Calculated properties

r2SCAN+rVV10 gives Ca6Se5S (C2/m) (remark: without LO-TO splitting) a highest phonon wavenumber at q = 0 (without LO–TO splitting) of 264 cm-1.